Simulation summary

RPBE gives B_i at the NiAl(110)/w-AlN(000$\bar{1}$) (N-terminated) commensurate interface (one solute atom per 0.93 nm², matched at 8:11 surface cells, rotated by 12.4°, AlN strained by 3.7% and -2.7%) (remark: not checked against measurements; an idealized interface, with no sites tried inside the AlN) an energy of the solute at its most stable segregation site minus that at an interstitial site in bulk NiAl of -2.54 eV.
PBEsol gives Cl at the asymmetric 52.2° grain boundary (3 -4 0)/(2 -11 10) (Σ75) in CsCl-type NiAl (lowest arrangement found, 3.25 solute atoms per nm²) (remark: not checked against measurements; the solute changed the boundary's structure; counted from an added atom in the bulk, though it's lower there on a host's site; a lower structure may exist) a segregation energy from an interstitial site in bulk NiAl (negative if bound) (mean per solute atom) of -5.17 eV.